DFT results

With PBE0-D3(BJ), we obtain for gaseous SiMe2F2 a molecular dipole of 2.39 D, a HOMO energy level of -8.99 eV, a computed ΔE_HOMO-LUMO of 8.68 eV, a ZPE of 209.3 kJ mol⁻¹, an absolute entropy at 298 K (standard state) of 337 J/(mol K) and a harmonic wavenumber of the most intense infrared absorption of 945 cm^-1.